Simulation summary

| Compound | Symmetry | System | Theory | Remark | Result |
|---|---|---|---|---|---|
| Cd<sub>3</sub>MgTe<sub>4</sub> | Amm2, no. 38 | - | G0W0 with spin-orbit coupling | - | calculated bandgap 2.0 eV |
| (211) RuFeSi<sub>4</sub> surface | Cmce, no. 64 | ISPIN = 1 | DFT (r2SCAN) | - | γ<sub>surf</sub> 2.0 J/m2 |
| Hf<sub>4</sub>CN<sub>3</sub> | R-3m, no. 166 | - | DFT (PBEsol) | - | ρ 13.70 g/cc; signed distance to the hull of all other phases (positive above) 16 meV/atom; DOS at the Fermi level 0.27 per eV per atom |
| (213) ZnAg<sub>2</sub>GeTe<sub>4</sub> surface | I-4, no. 82 | - | r²SCAN+rVV10 | may be polar | γ<sub>surf</sub> 0.5 J/m2 |
| (001) TaBa<sub>2</sub>O<sub>4</sub> surface | I4/mmm, no. 139 | - | DFT (r2SCAN) | - | γ<sub>surf</sub> 0.4 J/m2 |
| Ba3La2Ce3O12 | P-62m | - | DFT (r2SCAN) | - | ΔE<sub>f</sub> -3.4 eV per atom |
| RhTlSe<sub>2</sub> | R-3m, no. 166 | - | DFT (r2SCAN) | - | calculated bandgap 0.0 eV |
| (101) Sn<sub>4</sub>AlGaNa<sub>2</sub> surface | P2<sub>1</sub>, no. 4 | - | DFT (r2SCAN) | - | γ<sub>surf</sub> 0.6 J/m2 |